First-principles data

bare TiN(100) + 16.8 F/nm², recoil ejection of F from the surface, kick along the outward normal to the F atom, which has 1 F-Ti bond to the surface and is outermost, 0.71 nm² cell at 0 K | r²SCAN molecular dynamics (remark: not checked against measurements; the fragment may still share charge with the slab where its flight was stopped; from the kinematics of one elastic head-on hit from behind, so not a sputtering threshold) | minimum He ion energy needed to transfer the threshold recoil energy: 10.1 eV | minimum Ne ion energy needed to transfer the threshold recoil energy: 5.82 eV | minimum Ar ion energy needed to transfer the threshold recoil energy: 6.65 eV | minimum Kr ion energy needed to transfer the threshold recoil energy: 9.65 eV | minimum Xe ion energy needed to transfer the threshold recoil energy: 13.2 eV | incident e⁻ energy at the onset of ejection by direct momentum transfer: 48.1 keV
(110)-oriented tungsten with 10.6 × 10¹⁴ chlorine atoms/cm² added to its bare surface, recoil ejection of Cl from the surface, kick along the outward normal to the Cl atom, which has 1 Cl-W bond to the surface and is outermost, 0.85 nm² cell at 0 K | r²SCAN molecular dynamics (remark: this method missed its lab check on differences between elements' cohesive energies; the fragment may still share charge with the slab where its flight was stopped; from the kinematics of one elastic head-on hit from behind, so not a sputtering threshold) | minimum He ion energy needed to transfer the threshold recoil energy: 9.85 eV | minimum Ne ion energy needed to transfer the threshold recoil energy: 3.88 eV | minimum Ar ion energy needed to transfer the threshold recoil energy: 3.60 eV | minimum Kr ion energy needed to transfer the threshold recoil energy: 4.30 eV | minimum Xe ion energy needed to transfer the threshold recoil energy: 5.36 eV | incident e⁻ energy at the onset of ejection by direct momentum transfer: 55.1 keV